1. complex of H with a Si dangling bond (back-bond atoms: Ge, O, Si) near the interface of HfO2/SiO2 on Si0.5Ge0.5(001) held at the in-plane lattice constant of Si, 0.4 Å into the Si0.5Ge0.5 from interface 4, the lower (001) face of Si0.5Ge0.5 against SiO2: HISS (remark: one site in one model; a lower structure may be missing; the same calculation in HSE06 missed its lab check) binding energy with respect to atomic H (positive = exothermic binding), q = 0 → 0 3.71 eV, binding energy relative to an isolated H atom (positive if bound) with the Fermi level at the valence band maximum of Si0.5Ge0.5 3.71 eV, binding energy relative to an isolated H atom with the Fermi level at midgap of Si0.5Ge0.5 (positive = bound) 3.71 eV, H binding energy Eb (free-atom reference, positive if bound, EF at the Si0.5Ge0.5 CBM) 3.57 eV
2. formation of dissolved [Ni(H2P2O7)(H2O)5] from [Ni(H2O)6]²⁺ and H2P2O7²⁻ in water with release of H2O, ligand, in any protonation state: pyrophosphate: ωB97M-V/SMD//B3LYP-D4 with 12 explicit outer waters (remark: this method missed its lab check; the method's mean absolute error on like measurements is 1.8 log units) log10 of the complex formation constant at 25 °C 5.3, standard Gibbs energy of reaction (ΔrG°) at 25 °C -30.2 kJ/mol
3. a-InGaZnO4 model prepared by cooling at 270 K/ps, O atom (neighbours Ga at 1.88 Å (which has 3 O), Zn at 2.05 Å (5 O), Zn at 2.10 Å (4 O), In at 2.17 Å (6 O); 2.9 Å from the defect) at an O vacancy (charge +1; the missing O was bonded to 1 In, 1 Ga and 2 Zn; nearest metals Ga at 1.6 Å, Zn at 2.1 Å, In at 2.3 Å, Zn at 2.7 Å and Ga at 3.4 Å): HSE06 on r²SCAN geometries (remark: a learned potential made the glass; the structure isn't a minimum in HSE06; this form is never the stable one in HSE06) s-projected atomic spin population (PAW sphere) 0.004 electrons, on-site p spin magnetisation within the PAW radius 0.061 electrons
4. gaseous MoCpMe, name: (cyclopentadienyl)(methyl)molybdenum: PBE0-D3(BJ)//ωB97X-D3(BJ) (remark: not checked against measurements) vertical ionization potential 6.27 eV, adiabatic ionization potential 6.06 eV, electron affinity (vertical) 0.31 eV, adiabatic electron affinity 0.36 eV, vertical detachment energy of the anion 0.64 eV
5. step in which adsorbed TaF5 and adsorbed SiI3 react to give adsorbed TaF4 and adsorbed SiFI3 on Si-terminated TaSi2(10-12): harmonic transition-state theory on r²SCAN+rVV10//rev-vdW-DF2 (remark: the same calculation in rev-vdW-DF2 missed its lab check on barriers; further bonds break past the saddle) log10(kf/s⁻¹) at 200 °C, per site at unit coverages 5.8, log10(kf/s⁻¹) at 300 °C, per site at unit coverages 7.0, log10(kf/s⁻¹) at 400 °C, per site at unit coverages 7.8, log₁₀(k_−1/s⁻¹), reverse step, per site with θ = 1 for each reacting adsorbate, T = 300 °C 11.9
6. clean TiN(100) surface, HfI4 adsorbed, 1.16 nm² cell: r²SCAN+rVV10 adsorption-induced dipole moment per cell, positive if its positive end points away from the surface -0.73 e Å, work function change upon adsorption 1.09 eV, ZPE correction to the adsorption energy 0.03 eV, entropy change upon adsorption within the harmonic approximation, T = 250 °C, p = 1 bar -206 J/(mol K)
7. gas-phase reaction HfF4(NHMe2) → HfF4 + HNMe2: a collision-limit estimate on CCSD(T)//PBE0-D3(BJ) (remark: not checked against measurements) log10 k∞ (s⁻¹), upper bound, 200 °C 4.8, log10 k∞ (s⁻¹), upper bound, 300 °C 7.1, log10 k∞ (s⁻¹), upper bound, 400 °C 8.7
8. a single In adatom on bare InP(110): rev-vdW-DF2 (remark: the same calculation in r2SCAN+rVV10 missed its lab check on barriers) ΔE_hop, easy direction 0.168 eV, adatom migration barrier for hopping in the second most favorable direction 0.498 eV
9. zircon (ZrSiO4), scandium substitutional on zirconium (ScZr): r²SCAN d_min(Sc–O), q = 0 2.05 Å, displacement of Sc from the lattice site in charge state 0 0.13 Å
10. isolated system of one neutral lithium atom and one neutral copper atom, lowest electronic state found, spin-unrestricted: scalar-relativistic r²SCAN net number of unpaired electrons at 0.3 Å 2, net number of unpaired electrons at 0.35 Å 2, net number of unpaired electrons at 0.4 Å 2, net number of unpaired electrons at 0.45 Å 2, net number of unpaired electrons at 0.5 Å 2, net number of unpaired electrons at 0.6 Å 0.00
11. alpha-Al2O3, fluorine substitutional on oxygen next to an aluminum vacancy defect (FO–VAl), charge -1, spin 1/2, about C1 symmetry, nucleus: O with 4 Al at 1.86 to 2.08 Å, 2.3 Å from the atom with the most spin: HSE spin-up minus spin-down p occupation in the atom's PAW sphere 0.110 electrons
12. a-Ga-Zn-O (cation ratio Ga:Zn = 1:1), Ga atom (neighbours O at 1.83, 1.93, 1.98, 2.13 and 2.16 Å; nearest metal Ga at 2.99 Å; 3.9 Å from the defect) at an O vacancy (charge +1; the missing O was bonded to 2 Ga and 2 Zn; nearest metals Ga at 1.8 Å, Ga at 1.8 Å, Zn at 2.3 Å, Zn at 2.4 Å and Zn at 3.5 Å): LAK on r²SCAN geometries (remark: not checked against measurements; a learned potential made the glass; the isotropic part lacks core polarization; this form is never the stable one in HSE06) ⁶⁹Ga Fermi-contact hyperfine constant 114 MHz, ⁶⁹Ga principal HFCC (smallest in magnitude) 111 MHz, principal ⁶⁹Ga hyperfine coupling constant of intermediate magnitude 112 MHz, ⁶⁹Ga HFC tensor principal value of greatest magnitude 120 MHz
13. Mo(110)-(2×1) with 0.5 ML of O in threefold hollow sites, C atom (bonded to 2 O and C) of intact adsorbed tBuCOOH, coverage 0.89 per nm²: r²SCAN+rVV10 smallest bonded C–O distance 1.27 Å, d_max(C–O) 1.29 Å, d(C–C) 1.51 Å, height above the topmost non-hydrogen atom of the adsorbate-free surface 2.0 Å
14. C54 TiSi2 [#70], r2SCAN structure, axes a < b < c: HSE06 + Boltzmann transport with a constant mean free path (remark: the same calculation in r2SCAN missed its lab check; the mean Hall coefficient's sign depends on the scattering that is assumed) ordinary low-field Hall coefficient RH for B ∥ a at 295 K (negative for electrons) 2.14 ×10⁻¹⁰ m³/C, ordinary Hall coefficient R0 at 295 K in a weak field parallel to b (negative for electron-like carriers) 1.44 ×10⁻¹⁰ m³/C, RH (ordinary, B → 0, B ∥ c, T = 295 K, negative if electron-like) 2.12 ×10⁻¹⁰ m³/C, directionally averaged low-field Hall coefficient R0 at T = 295 K 1.90 ×10⁻¹⁰ m³/C
15. reaction 3 RuSi(s) + Ru(acac)2(CO)2(g) → 3 SiO2(s) + 4 Ru(s) + 17/2 C(s) + 7/2 CH4(g), acac: acetylacetonate: r²SCAN+rVV10//rev-vdW-DF2 (remark: this method missed its lab check, putting depositions too far uphill) electronic contribution to the reaction energy -14.94 eV, ΔG at 200 °C with each gas at 1 bar -15.63 eV, ΔG at 300 °C with each gas at 1 bar -15.73 eV, ΔG at 400 °C with each gas at 1 bar -15.82 eV
16. isolated system of one neutral helium atom and one neutral krypton atom, lowest electronic state found, relative to the separate atoms: scalar-relativistic MP2 (remark: the same calculation in r2SCAN missed its lab check on noble gases' repulsion below 80 eV) interatomic potential at 0.3 Å 628.2 eV, interatomic potential at 0.35 Å 450.7 eV, interatomic potential at 0.4 Å 335.5 eV, interatomic potential at 0.45 Å 254.4 eV, interatomic potential at 0.5 Å 194.5 eV, interatomic potential at 0.6 Å 116.3 eV